Relaxed structures from a DFT study of SiH3CH3 adsorbed on Si-terminated tetragonal MoSi2(112) precovered with 1.8 C6H6 per nm²

They can include metastable forms and reference structures, such as a clean host or a free molecule. Learned potentials proposed many of the starting structures, and made any amorphous part.

A slab (C19H24Mo32Si81), relaxed in rev-vdW-DF2 with the first 64 atoms held:
156
Lattice="12.8556 0 0 -0.0108 12.8556 0 0 0 27.5" pbc="T T F"
Si 0.033 0.033 6
Si 6.461 0.033 6
Si 3.244 3.247 6
Si 9.672 3.247 6
Si 0.028 6.461 6
Si 6.456 6.461 6
Si 3.239 9.675 6
Si 9.667 9.675 6
Si 4.03 0.817 6.673
Si 10.458 0.817 6.673
Si 0.814 4.031 6.673
Si 7.242 4.031 6.673
Si 4.025 7.245 6.673
Si 10.453 7.245 6.673
Si 0.808 10.459 6.673
Si 7.236 10.459 6.673
Mo 1.63 1.631 7.321
Mo 8.058 1.631 7.321
Mo 4.841 4.845 7.321
Mo 11.269 4.845 7.321
Mo 1.624 8.059 7.321
Mo 8.052 8.059 7.321
Mo 4.836 11.273 7.321
Mo 11.263 11.273 7.321
Si 5.657 2.445 7.968
Si 12.085 2.445 7.968
Si 2.44 5.659 7.968
Si 8.868 5.659 7.968
Si 5.652 8.873 7.968
Si 12.079 8.873 7.968
Si 2.435 12.087 7.968
Si 8.863 12.087 7.968
Si 0.015 0.015 8.641
Si 6.443 0.015 8.641
Si 3.226 3.229 8.641
Si 9.654 3.229 8.641
Si 0.01 6.443 8.641
Si 6.438 6.443 8.641
Si 3.221 9.657 8.641
Si 9.649 9.657 8.641
Mo 4.042 0.829 9.289
Mo 10.47 0.829 9.289
Mo 0.826 4.043 9.289
Mo 7.253 4.043 9.289
Mo 4.037 7.257 9.289
Mo 10.465 7.257 9.289
Mo 0.82 10.471 9.289
Mo 7.248 10.471 9.289
Si 1.642 1.643 9.937
Si 8.069 1.643 9.937
Si 4.853 4.857 9.937
Si 11.281 4.857 9.937
Si 1.636 8.071 9.937
Si 8.064 8.071 9.937
Si 4.847 11.285 9.937
Si 11.275 11.285 9.937
Si 5.639 2.427 10.609
Si 12.066 2.427 10.609
Si 2.422 5.641 10.609
Si 8.85 5.641 10.609
Si 5.633 8.855 10.609
Si 12.061 8.855 10.609
Si 2.417 12.069 10.609
Si 8.845 12.069 10.609
Mo 9.665 3.231 11.233
Mo 3.223 9.667 11.233
Mo 9.652 9.66 11.23
Mo 0.02 0.02 11.273
Mo 6.44 0.014 11.259
Mo 3.225 3.229 11.257
Mo 0.009 6.44 11.256
Mo 6.43 6.436 11.264
Si 4.013 0.823 11.841
Si 0.817 4.017 11.849
Si 10.459 0.807 11.872
Si 7.229 4.037 11.873
Si 4.031 7.232 11.873
Si 10.455 7.239 11.874
Si 0.797 10.459 11.871
Si 7.232 10.461 11.874
Si 11.263 4.868 12.701
Si 8.06 8.066 12.744
Si 4.86 11.263 12.695
Si 11.278 11.287 12.747
Si 1.624 1.626 12.763
Si 8.071 1.654 12.752
Si 4.843 4.847 12.796
Si 1.646 8.071 12.755
Mo 5.635 2.407 13.149
Mo 8.838 5.629 13.135
Mo 5.622 8.843 13.135
Mo 12.044 8.845 13.131
Mo 8.835 12.051 13.132
Mo 12.037 2.414 13.167
Mo 2.402 5.636 13.153
Mo 2.404 12.038 13.164
Si 9.715 3.306 13.816
Si 3.299 9.718 13.816
Si 9.724 9.731 13.811
Si 0.022 0.019 13.879
Si 6.537 0.004 13.88
Si 3.254 3.249 13.857
Si -0.006 6.53 13.875
Si 6.463 6.467 13.881
Si 4.131 0.633 14.272
Si 0.653 4.118 14.289
Si 10.214 0.899 14.488
Si 7.331 3.843 14.477
Si 3.843 7.335 14.477
Si 10.22 7.342 14.482
Si 0.894 10.212 14.487
Si 7.336 10.223 14.482
H 1.123 1.427 16.281
C 9.819 1.339 16.433
C 7.77 3.467 16.423
C 3.464 7.774 16.423
C 9.868 7.784 16.439
C 1.331 9.818 16.431
C 7.778 9.873 16.439
C 10.154 2.765 16.644
C 9.212 3.744 16.633
C 3.737 9.217 16.633
C 10.174 9.219 16.641
C 2.756 10.156 16.645
C 9.213 10.179 16.641
C 8.373 1.065 16.662
C 7.437 2.037 16.661
C 2.035 7.437 16.661
C 8.433 7.484 16.687
C 1.06 8.37 16.661
C 7.479 8.437 16.687
H 8.066 0.03 16.829
H 6.387 1.779 16.822
H 11.207 3.033 16.765
H 9.529 4.782 16.755
H 1.781 6.386 16.822
H 0.026 8.062 16.828
H 4.774 9.536 16.756
H 11.218 9.516 16.759
H 3.023 11.21 16.769
H 9.509 11.224 16.76
H 8.146 6.444 16.86
H 6.44 8.15 16.861
H 10.48 0.662 17.001
H 7.114 4.152 16.988
H 4.15 7.12 16.989
H 10.547 7.119 17
H 0.65 10.475 17
H 7.112 10.552 17
H 4.065 1.012 17.067
H 3.331 3.312 17.246
C 1.325 1.37 17.362
H 1.167 0.33 17.688
Si 3.077 1.923 17.74
H 0.594 2.006 17.883
H 3.351 1.883 19.208

A slab (C19H24Mo32Si81), relaxed in rev-vdW-DF2 with the first 64 atoms held:
156
Lattice="12.8556 0 0 -0.0108 12.8556 0 0 0 27.5" pbc="T T F"
Si 0.033 0.033 6
Si 6.461 0.033 6
Si 3.244 3.247 6
Si 9.672 3.247 6
Si 0.028 6.461 6
Si 6.456 6.461 6
Si 3.239 9.675 6
Si 9.667 9.675 6
Si 4.03 0.817 6.673
Si 10.458 0.817 6.673
Si 0.814 4.031 6.673
Si 7.242 4.031 6.673
Si 4.025 7.245 6.673
Si 10.453 7.245 6.673
Si 0.808 10.459 6.673
Si 7.236 10.459 6.673
Mo 1.63 1.631 7.321
Mo 8.058 1.631 7.321
Mo 4.841 4.845 7.321
Mo 11.269 4.845 7.321
Mo 1.624 8.059 7.321
Mo 8.052 8.059 7.321
Mo 4.836 11.273 7.321
Mo 11.263 11.273 7.321
Si 5.657 2.445 7.968
Si 12.085 2.445 7.968
Si 2.44 5.659 7.968
Si 8.868 5.659 7.968
Si 5.652 8.873 7.968
Si 12.079 8.873 7.968
Si 2.435 12.087 7.968
Si 8.863 12.087 7.968
Si 0.015 0.015 8.641
Si 6.443 0.015 8.641
Si 3.226 3.229 8.641
Si 9.654 3.229 8.641
Si 0.01 6.443 8.641
Si 6.438 6.443 8.641
Si 3.221 9.657 8.641
Si 9.649 9.657 8.641
Mo 4.042 0.829 9.289
Mo 10.47 0.829 9.289
Mo 0.826 4.043 9.289
Mo 7.253 4.043 9.289
Mo 4.037 7.257 9.289
Mo 10.465 7.257 9.289
Mo 0.82 10.471 9.289
Mo 7.248 10.471 9.289
Si 1.642 1.643 9.937
Si 8.069 1.643 9.937
Si 4.853 4.857 9.937
Si 11.281 4.857 9.937
Si 1.636 8.071 9.937
Si 8.064 8.071 9.937
Si 4.847 11.285 9.937
Si 11.275 11.285 9.937
Si 5.639 2.427 10.609
Si 12.066 2.427 10.609
Si 2.422 5.641 10.609
Si 8.85 5.641 10.609
Si 5.633 8.855 10.609
Si 12.061 8.855 10.609
Si 2.417 12.069 10.609
Si 8.845 12.069 10.609
Mo 0.017 0.026 11.233
Mo 6.446 0.018 11.23
Mo 0.01 6.443 11.25
Mo 6.448 6.445 11.233
Mo 3.224 3.228 11.255
Mo 9.659 3.234 11.275
Mo 3.213 9.649 11.264
Mo 9.648 9.654 11.255
Si 0.798 4.036 11.85
Si 10.458 7.229 11.849
Si 4.025 0.819 11.873
Si 10.447 0.818 11.872
Si 7.242 4.02 11.872
Si 4.012 7.25 11.873
Si 0.813 10.446 11.872
Si 7.237 10.453 11.873
Si 1.654 1.625 12.701
Si 8.046 8.083 12.701
Si 4.841 11.279 12.745
Si 8.075 1.648 12.755
Si 11.265 4.841 12.765
Si 4.853 4.867 12.755
Si 1.626 8.061 12.801
Si 11.286 11.285 12.755
Mo 5.629 2.409 13.13
Mo 5.62 8.842 13.135
Mo 2.404 12.056 13.135
Mo 8.826 12.059 13.13
Mo 12.054 2.397 13.168
Mo 2.416 5.619 13.152
Mo 8.819 5.628 13.167
Mo 12.04 8.849 13.151
Si 0.094 0.075 13.817
Si 6.517 0.089 13.809
Si 0.029 6.463 13.842
Si 6.497 6.522 13.817
Si 3.317 3.213 13.874
Si 9.665 3.24 13.886
Si 3.242 9.678 13.882
Si 9.633 9.748 13.874
Si 0.91 3.857 14.291
Si 10.277 7.342 14.29
Si 4.128 0.581 14.481
Si 10.543 0.568 14.485
Si 6.992 4.116 14.485
Si 4.109 7.064 14.479
Si 0.628 10.543 14.479
Si 6.999 10.556 14.481
C 4.566 0.227 16.438
C 10.975 0.173 16.429
C 6.597 4.548 16.43
C 4.551 6.678 16.423
C 0.241 10.985 16.422
C 6.645 10.994 16.438
H 1.092 7.551 16.489
C 6 0.533 16.643
C 12.399 0.511 16.646
C 6.933 5.972 16.647
C 5.993 6.952 16.634
C 0.514 12.427 16.634
C 6.95 12.429 16.643
C 5.15 4.274 16.655
C 4.216 5.248 16.655
C 11.667 10.649 16.655
C 5.209 10.693 16.683
C 4.255 11.647 16.683
C 10.692 11.581 16.655
H 6.296 1.578 16.764
H 12.662 1.564 16.776
H 4.842 3.239 16.82
H 3.166 4.992 16.816
H 7.986 6.237 16.776
H 6.311 7.99 16.761
H 11.412 9.598 16.816
H 9.658 11.272 16.82
H 1.551 12.746 16.761
H 7.994 12.725 16.764
H 12.467 4.87 16.925
H 11.231 6.144 16.949
H 4.923 9.654 16.855
H 3.216 11.359 16.855
H 10.293 0.83 16.996
H 3.899 0.905 16.999
H 7.255 3.867 16.996
H 3.896 7.36 16.992
H 0.924 10.331 16.992
H 7.323 10.328 16.999
C 12.083 5.724 17.506
Si 0.563 7.014 17.784
H 11.71 5.344 18.469
H 1.712 6.429 18.541
H 0.025 8.166 18.572

A slab (C19H24Mo32Si81), relaxed in rev-vdW-DF2 with the first 64 atoms held:
156
Lattice="12.8556 0 0 -0.0108 12.8556 0 0 0 27.5" pbc="T T F"
Si 0.033 0.033 6
Si 6.461 0.033 6
Si 3.244 3.247 6
Si 9.672 3.247 6
Si 0.028 6.461 6
Si 6.456 6.461 6
Si 3.239 9.675 6
Si 9.667 9.675 6
Si 4.03 0.817 6.673
Si 10.458 0.817 6.673
Si 0.814 4.031 6.673
Si 7.242 4.031 6.673
Si 4.025 7.245 6.673
Si 10.453 7.245 6.673
Si 0.808 10.459 6.673
Si 7.236 10.459 6.673
Mo 1.63 1.631 7.321
Mo 8.058 1.631 7.321
Mo 4.841 4.845 7.321
Mo 11.269 4.845 7.321
Mo 1.624 8.059 7.321
Mo 8.052 8.059 7.321
Mo 4.836 11.273 7.321
Mo 11.263 11.273 7.321
Si 5.657 2.445 7.968
Si 12.085 2.445 7.968
Si 2.44 5.659 7.968
Si 8.868 5.659 7.968
Si 5.652 8.873 7.968
Si 12.079 8.873 7.968
Si 2.435 12.087 7.968
Si 8.863 12.087 7.968
Si 0.015 0.015 8.641
Si 6.443 0.015 8.641
Si 3.226 3.229 8.641
Si 9.654 3.229 8.641
Si 0.01 6.443 8.641
Si 6.438 6.443 8.641
Si 3.221 9.657 8.641
Si 9.649 9.657 8.641
Mo 4.042 0.829 9.289
Mo 10.47 0.829 9.289
Mo 0.826 4.043 9.289
Mo 7.253 4.043 9.289
Mo 4.037 7.257 9.289
Mo 10.465 7.257 9.289
Mo 0.82 10.471 9.289
Mo 7.248 10.471 9.289
Si 1.642 1.643 9.937
Si 8.069 1.643 9.937
Si 4.853 4.857 9.937
Si 11.281 4.857 9.937
Si 1.636 8.071 9.937
Si 8.064 8.071 9.937
Si 4.847 11.285 9.937
Si 11.275 11.285 9.937
Si 5.639 2.427 10.609
Si 12.066 2.427 10.609
Si 2.422 5.641 10.609
Si 8.85 5.641 10.609
Si 5.633 8.855 10.609
Si 12.061 8.855 10.609
Si 2.417 12.069 10.609
Si 8.845 12.069 10.609
Mo 0.017 0.025 11.233
Mo 6.447 0.018 11.23
Mo 6.448 6.445 11.233
Mo 3.224 3.228 11.259
Mo 9.659 3.234 11.273
Mo 0.009 6.443 11.257
Mo 3.213 9.649 11.264
Mo 9.648 9.654 11.256
Si 0.797 4.037 11.841
Si 10.456 7.231 11.849
Si 4.027 0.819 11.874
Si 10.447 0.817 11.871
Si 7.242 4.021 11.872
Si 4.012 7.251 11.873
Si 0.814 10.446 11.873
Si 7.238 10.453 11.874
Si 1.654 1.621 12.695
Si 8.072 1.645 12.747
Si 8.046 8.082 12.701
Si 4.843 11.279 12.744
Si 11.264 4.84 12.763
Si 4.854 4.867 12.752
Si 1.627 8.061 12.796
Si 11.285 11.285 12.755
Mo 5.63 2.41 13.132
Mo 2.418 5.621 13.149
Mo 5.621 8.843 13.135
Mo 2.405 12.057 13.135
Mo 8.828 12.059 13.131
Mo 12.053 2.396 13.164
Mo 8.821 5.628 13.167
Mo 12.041 8.85 13.153
Si 0.093 0.076 13.816
Si 6.519 0.089 13.811
Si 6.498 6.52 13.816
Si 3.321 3.217 13.88
Si 9.661 3.233 13.878
Si 0.038 6.463 13.857
Si 3.246 9.681 13.881
Si 9.633 9.744 13.875
Si 0.916 3.845 14.271
Si 10.292 7.331 14.289
Si 4.13 0.58 14.483
Si 10.544 0.571 14.487
Si 6.998 4.114 14.488
Si 4.114 7.057 14.477
Si 0.626 10.549 14.477
Si 7.004 10.555 14.482
H 10.794 4.639 16.273
C 4.573 0.23 16.439
C 10.981 0.176 16.431
C 6.604 4.553 16.433
C 4.555 6.681 16.423
C 0.248 10.988 16.423
C 6.652 10.997 16.439
C 6.007 0.537 16.641
C 12.406 0.515 16.645
C 6.939 5.979 16.644
C 5.997 6.958 16.633
C 0.521 12.431 16.633
C 6.957 12.432 16.641
C 5.157 4.279 16.662
C 4.222 5.251 16.66
C 5.216 10.697 16.687
C 11.674 10.651 16.662
C 10.7 11.584 16.661
C 4.262 11.65 16.687
H 6.303 1.581 16.759
H 12.673 1.568 16.768
H 4.85 3.244 16.829
H 3.172 4.994 16.821
H 7.992 6.246 16.765
H 6.315 7.996 16.754
H 11.421 9.6 16.822
H 9.665 11.276 16.828
H 8.002 12.729 16.759
H 1.558 12.75 16.755
H 4.93 9.658 16.86
H 3.224 11.363 16.86
H 10.3 0.833 17
H 3.907 0.909 17
H 7.265 3.875 17.001
H 3.9 7.366 16.988
H 0.934 10.334 16.989
H 7.331 10.332 17
H 0.872 4.196 17.068
H 0.16 6.501 17.255
C 10.991 4.578 17.355
H 10.82 3.54 17.678
Si 12.746 5.112 17.742
H 10.263 5.221 17.873
H 0.159 5.063 19.211
